Calculated properties

compound & symmetry & system & method & remark & result \\
\hline
Zn2LiNaRb2O4 & Cm & - & r2SCAN & - & lowest optical phonon at the zone centre (negative if imaginary) 53.20 cm⁻¹; mean electronic relative permittivity 3.278; long-wavelength refractive index (mean over directions) 1.810 \\
Sn2LiI5 & C2 & under uniaxial strain of +1% in the [100] direction & r2SCAN & - & lowest optical phonon at the zone centre (negative if imaginary) 23.33 cm⁻¹; mean electronic relative permittivity 6.796; long-wavelength refractive index (mean over directions) 2.607 \\
Hg3MgS3Te & Pmn21 & in the unit cell of CdHg3S3Te & PBEsol & - & lowest optical phonon at the zone centre (negative if imaginary) 21.82 cm⁻¹ \\
N2O & Pnma & pressure: 2 GPa & PET-OMAD-S+D3(BJ) (machine-learned potential) & - & lowest optical phonon at the zone centre (negative if imaginary) 45.01 cm⁻¹ \\
ZnCu2SiS2Se2 & Fmm2 & pressure: 2 GPa & SevenNet-l3i5 (machine-learned potential) & - & lowest optical phonon at the zone centre (negative if imaginary) 60.98 cm⁻¹ \\
ScAu4 & I4/m & +0.8% uniaxial strain along [110] & r2SCAN & - & lowest optical phonon at the zone centre (negative if imaginary) 70.32 cm⁻¹ \\
GaZr2Sb3 & P-4m2 & - & HISS & - & lowest optical phonon at the zone centre (negative if imaginary) 87.73 cm⁻¹ \\
Hf2Nb2VN5 & P3m1 & - & PET-OMAD-S (machine-learned potential) & - & lowest optical phonon at the zone centre (negative if imaginary) 74.85 cm⁻¹ \\
SnS2 & Pnnm & in the unit cell of PbS2 & PET-MAD-S 1.6 (machine-learned potential) & - & lowest optical phonon at the zone centre (negative if imaginary) -123.5 cm⁻¹ \\
MoIr3 & P63/mmc & +1.5% biaxial strain in the (0001) plane & HISS & - & lowest optical phonon at the zone centre (negative if imaginary) 102.2 cm⁻¹ \\
Ga2PdRuTi2 & P-6m2 & pressure: 12 GPa & HSEsol & - & lowest optical phonon at the zone centre (negative if imaginary) 28.12 cm⁻¹ \\
Nb5TaS6 & P-31m & (0001) in-plane biaxial strain of +3% & MACE-MPA-0 (machine-learned potential) & - & lowest optical phonon at the zone centre (negative if imaginary) -83.57 cm⁻¹ \\
Na2BaPtO4 & I-4m2 & - & HSE06 & - & lowest optical phonon at the zone centre (negative if imaginary) 19.75 cm⁻¹ \\
TaZnF6 & P312 & - & r2SCAN & doubtful: a missing or small moment may come from starting with too little spin, or none & lowest optical phonon at the zone centre (negative if imaginary) 84.38 cm⁻¹ \\
Cu2SiO3 & Cmc21 & -1.6% biaxial strain in the (100) plane & HSE06+D3(BJ) & - & lowest optical phonon at the zone centre (negative if imaginary) 54.23 cm⁻¹ \\
Sn2TlRbCl6 & R3 & in the unit cell of RbTlPb2Cl6 & PET-OMAD-S (machine-learned potential) & - & lowest optical phonon at the zone centre (negative if imaginary) 39.53 cm⁻¹ \\